First-principles data

At the rev-vdW-DF2 level, rhombohedral ZnSnO3 (space group R3m) ((0001) plane strained biaxially by +2.4%) shows a unit-cell edge length a of 3.497 Å, a lattice constant c of 17.43 Å, a mass density of 6.264 g/cc, a mean nearest-neighbour (NN) spacing of 2.062 Å, a longest O bond length in the first coordination shell of 2.293 Å and an ε⊥ (normal to the (0001) plane) of -2.940 %.
According to PET-OMat-S (machine-learned potential), an atomically thin sheet of ordered W0.5Mo0.5Te2 (isotropic in-plane strain of +0.8%) has a lowest ω_opt(Γ) (< 0 if imaginary) of 71.12 1/cm.
At the DFT-r2SCAN level, tetragonal NbWAl6 (space group P4/mmm) shows a lowest ω_opt(Γ) (< 0 if imaginary) of 125.6 1/cm.
According to LAK, rhombohedral Sc2InB2N5 (space group R-3m) has an orientationally averaged effective hole mass (harmonic average) of 0.689 mₑ.
According to DFT-PBE, trigonal SrSi2 (space group P-3m1) has a bulk modulus B of 55 GPa. Experimentally, SrSi2 (SrSi2 type, P4332) has a bulk modulus of 50.3 GPa.
According to DFT-r2SCAN, rhombohedral PdAl (space group R-3m) has a bulk modulus B of 157 GPa.
At the DFT-PBE level, rhombohedral Ba2Au3Sb3O8 (space group R32) shows a unit-cell edge length a of 9.069 Å, a lattice constant c of 11.22 Å, a mass density of 8.468 g/cc, a mean nearest-neighbour (NN) spacing of 2.280 Å and a longest Sb bond length in the first coordination shell of 2.294 Å.
According to DFT-PBEsol, rhombohedral TaWRh3Cu (space group R3m) has a density of states within about 0.2 eV of the Fermi energy of 1.042 states/eV per atom.
At the DFT-PBE level, rhombohedral ordered AlP0.75As0.25 (space group R3m) shows a lowest ω_opt(Γ) (< 0 if imaginary) of 70.21 1/cm.
At the DFT-PBEsol level, γ-HMnO2 (space group P2_1/c) (shear strain of +2.25% between the [100] and [010] directions) shows an electron band mass of 1.51 mₑ.
According to DFT-PBEsol, monoclinic LuInAl2O6 (space group Cm) (at the lattice parameters of ScInAl2O6) has a mean nearest-neighbour (NN) spacing of 1.827 Å and an average distance from the Lu site to its 6 nearest neighbors of 2.164 Å.
At the DFT-PBE level, trigonal MgCo7O8 (space group P3m1) (+1.5% [0001] uniaxial strain, lateral dimensions fixed) (remark: not the ground state) shows a net magnetic moment μ of 1.31 μB/atom.
At the MACE-MPA-0 (machine-learned potential) level, pre-perovskite PbTiO3 (+2% uniaxial strain parallel to [110]) shows an energy relative to the unstrained structure of 1.279 meV per atom and an axial stress under uniaxial loading (tensile positive) of 1.249 GPa.
According to DFT (LDA), SnGe7 (space group Pmm2) has a ΔEf of 0.03 eV/atom.
According to DFT-PBEsol, SrAg4SnO4 (space group C2) (remark: doubtful: it relaxed to a cell whose proportions differ from the given one's by over 8%) has a calculated smallest direct gap of 1.383 eV.
At the PW91 level, hexagonal LaPt3B (space group P6/mmm) shows a volume per atom of 17.8 A^3/atom.